{"compound": "Ir(C2H4)2Cp adsorbed on Ir(111) precovered with 3.7 NH per nm²", "system": "supercell area of 1.61 nm²", "method": "rev-vdW-DF2", "remark": "the layer has a lower arrangement that the search missed; the search may have missed a lower arrangement of the layer", "longest intra-adsorbate Ir-C bond length [Å]": 2.31, "d_max(C-C) within the adsorbate [Å]": 1.44}